Q: What does r2SCAN+rVV10 give for an unsupported 8-cation-layer Hf0.5Zr0.5O2 (110) slab cleaved from the monoclinic P21/c phase (Hf and Zr ordered on alternate planes, bare slab biaxially strained by +3%) (remark: not checked against measurements)?
A: The mean cation Bader charge in cation layer 1 (counted from the surface, mean of both faces) is 2.59 e, the mean cation Bader charge in cation layer 2 (counted from the surface, mean of both faces) is 2.65 e, the mean cation Bader charge in cation layer 3 (counted from the surface, mean of both faces) is 2.66 e and the mean cation Bader charge in cation layer 4 (counted from the surface, mean of both faces) is 2.66 e.

Q: What does r2SCAN+rVV10 give for a free-standing (011)-oriented film of polar orthorhombic HfO2 (Pmn21, 5 cation layers thick) (Miller indices referred to a 3.4 × 5.1 × 3.8 Å cell, under +1.5% biaxial strain, clean surfaces) (remark: not checked against measurements)?
A: The mean cation Bader charge in cation layer 1 (counted from the polarization's positive face) is 2.65 e, the mean cation Bader charge in cation layer 2 (counted from the polarization's positive face) is 2.67 e, the mean cation Bader charge in cation layer 3 (counted from the polarization's positive face) is 2.67 e, the mean cation Bader charge in cation layer 4 (counted from the polarization's positive face) is 2.67 e and the mean cation Bader charge in cation layer 5 (counted from the polarization's positive face) is 2.65 e.